Computed values

With TPSS, we obtain for SrCaPd8Sn4 (I422) a DOS within ~0.4 eV of E_F of 0.418 states/eV per atom.
With r²SCAN+SOC, we obtain for monoclinic caesium uranyl chloride (Cs2UO2Cl4) (C2/m, No. 12) (+4.5% biaxial strain parallel to (010), zero out-of-plane strain) an energy relative to the unstrained structure of 11.05 meV/atom and a mean biaxial stress (tension positive) of 1.132 GPa.
Calculations on orthorhombic Cs2PdTe2 (Immm, No. 71) with vdW-DF yield a hole effective mass (harmonic mean over directions) of 0.681 mₑ.
With optPBE-vdW, we obtain for orthorhombic AgAu7CoSn3 (Imm2, No. 44) (remark: doubtful) a DOS within ~0.4 eV of E_F of 0.488 states/eV per atom and a spin polarisation of the electronic states near the Fermi level of -36.97 %.
Calculations on tetragonal CrMo2NNi (P4/mmm, No. 123) (at the lattice parameters of Mo2CrPtN) with DFT (PBEsol) yield a DOS within ~0.2 eV of E_F of 1.067 states/eV per atom, a spin polarisation of the electronic states near the Fermi level of 3.12 %, a largest local magnetic moment (spin contribution) of 0.829 μ_B, a magnetocrystalline anisotropy energy E_MCA (positive favors an easy axis) of -0.045 meV/atom, a volumetric magnetocrystalline anisotropy K_mc (positive for easy axis, negative for easy plane) of -0.567 MJ/m³ and an orbital magnetic moment μ_L of the most magnetic species of -0.012 μ_B.
Calculations on Pt2NiPdTe8 (P-1) with rVV10 yield a calculated VBM–CBM gap of 0.00 eV.
Calculations on monoclinic bismuth disulfide (BiS2) (C2/m, No. 12) ([001] axis strained uniaxially by +1.6%) with r²SCAN+D3(BJ) yield a hole effective mass (harmonic mean over directions) of 0.323 mₑ, an energy relative to the unstrained structure of 0.696 meV/atom and a longitudinal stress in uniaxial tension (+) or compression (−) of 0.637 GPa.
Calculations on orthorhombic AlIn3NP3 (Amm2, No. 38) with DFT (PBEsol) yield a calculated VBM–CBM gap of 0.00 eV.
With MACE-MPA-0 (machine-learned potential), we obtain for rhombohedral Co3FeSc2 (R-3m, No. 166) a B_0 of 136 GPa.
Calculations on monoclinic C3H9Br2ISe (C2/c, No. 15) with r2SCAN meta-GGA yield a calculated VBM–CBM gap of 2.56 eV.
With r2SCAN meta-GGA, we obtain for cubic Li2PbSn (F-43m, No. 216) a DOS within ~0.2 eV of E_F of 0.327 states/eV per atom and an avg. Fermi velocity v_F of 6.328 10⁵ m/s.
With TM, we obtain for Ti4In2Sn5Ge (Cm) (remark: doubtful: it includes the strain energy of another functional's geometry) a formation energy of -0.33 eV per atom.
With DFT (PBEsol), we obtain for tetragonal AgK5O2Se (P4/mmm, No. 123) ([001] axis strained uniaxially by -2%) an atomic volume of 27.5 Å3/atom.
Calculations on rhombohedral N3Y4 (R-3m, No. 166) (8 GPa) with r2SCAN meta-GGA yield a DOS within ~0.2 eV of E_F of 0.237 states/eV per atom.
With DFT-LDA, we obtain for orthorhombic BiCdPbSb (I212121, No. 24) (remark: doubtful: it includes the strain energy of another functional's geometry) a formation energy of 0.21 eV per atom.
With WC, we obtain for BaAl2SnO6 (P4/mmm) a DOS within ~0.2 eV of E_F of 0.224 states/eV per atom.